Mn2FeMoO6 [P1] was studied in r²SCAN+U, where its bulk modulus equals 162 GPa.
Within r2SCAN, LaHfNbIr2 [I-4m2] is found to have a states at the Fermi level per eV per atom of its element (La 5d) of 0.72, a states at the Fermi level per eV per atom of its element (La 4f) of 0.065, a states at the Fermi level per eV per atom of its element (Hf 5d) of 0.46, a states at the Fermi level per eV per atom of its element (Nb 4d) of 0.63 and a states at the Fermi level per eV per atom of its element (Ir 5d) of 0.18.